First-principles data

copper aluminium ditelluride (CuAlTe2) (space group R3m, No. 160)
functional: r²SCAN
remark: without LO-TO splitting
maximum zone-center phonon frequency (no LO-TO splitting): 374 cm^-1